compound, symmetry, system, functional, remark, result
trigonal ordered TaPtSe2.5Te1.5, "P3m1, #156", "Br_Se defect (site 5 of 5), 1 out of 20", SevenNet-l3i5 (machine-learned potential), doubtful: it includes the strain energy of another functional's geometry, substitution energy 0.25 eV
tetragonal Nb2Co2In intermetallic, "P4/mbm, #127", "(101) face, 5.6-Å-thick slab", r2SCAN, -, density of states within about 0.2 eV of the Fermi level 0.783 states/eV per atom
monoclinic Al2Ga2NP3, "Pm, #6", "Si_Al defect (site 1 of 4), 1 out of 8", r2SCAN+SOC, -, substitution energy 1.19 eV
rhombohedral YLi2O6I, "R-3, #148", "Te_I defect, 1 out of 4", HSE06, -, calculated widest gap near the Fermi level 3.847 eV; calculated gap between filled and empty levels 0.489 eV; net spin moment of the cell 1 μB; largest spin moment on one atom 0.146 μB
monoclinic Mo2Rh2Pt5 intermetallic, "C2/m, #12", "(100) face, 8.2-Å-thick slab", HSE12s, -, calculated band gap 0.00 eV
CuNi3V4O14, P1, -, HSE06, doubtful: it includes the strain energy of another functional's geometry, energy of mixing from Cu2V2O7 and Ni2V2O7 in the C2/c structure 1.074 meV/atom
monoclinic iridium phosphide IrP2(010) slab, "P2_1/c, #14", 14.5-Å-thick slab, HSE06, doubtful: it includes the strain energy of another functional's geometry, surface energy 1.97 J/m²
ZrTi2WN2, Amm2, "(010) surface, 3.5 Å film", r2SCAN, -, mean distance to the nearest neighbour 2.076 Å; distance between the film's outermost nuclei 2.622 Å; shortest distance between two atoms 2.028 Å